Computed values

We ran rev-vdW-DF2 on a neutral V_Mo center in 2H-MoSe2 (+3.6% biaxial (0001) strain, 24-atom supercell, Mo-rich conditions) and found that its formation energy is 5.0 eV.
We ran LDA on a neutral V_La center in rhombohedral AlLaO3 [R-3c, no. 167] (pure-element reservoirs, 40-atom supercell) (remark: doubtful: it includes the strain energy of another functional's geometry) and found that its formation energy is 12.9 eV.
When a neutral V_O center (next to 1 W) in alpha-WO3 [P4/nmm, no. 129] (oxygen-rich, 32 atoms/cell) is calculated with PBEsol, the formation energy is 3.9 eV.
When a neutral V_Cd center (site 5 of 5) in Cd5Zn2SSe6 [R3m, no. 160] (pure-element reservoirs, 42-atom supercell) is calculated with LDA (remark: doubtful: it includes the strain energy of another functional's geometry), the formation energy is 3.4 eV.
When a neutral V_Ga center in Ga2AlAs3 [Imm2, no. 44] (pure-element reservoirs, 30-atom supercell) is calculated with PBEsol, the formation energy is 3.5 eV.
When a neutral Se_S center (next to 1 Hg and 3 Zn) in Hg2Zn3S4Se [Cm, no. 8] (pure-element reservoirs, 30-atom supercell) is calculated with r2SCAN, the formation energy is 0.1 eV.
We ran LDA on a neutral Te_Sb center (site 1 of 3) in BiSb3Te6 [P1, no. 1] (pure-element reservoirs, 30-atom supercell) (remark: doubtful: it includes the strain energy of another functional's geometry) and found that its formation energy is 0.8 eV.
When a neutral Hf vacancy (site 3 of 3) in Hf3TiS8 [P2/m] (24-atom cell, from the pure elements) is calculated with LDA (remark: doubtful: it includes the strain energy of another functional's geometry), the formation energy is 9.3 eV.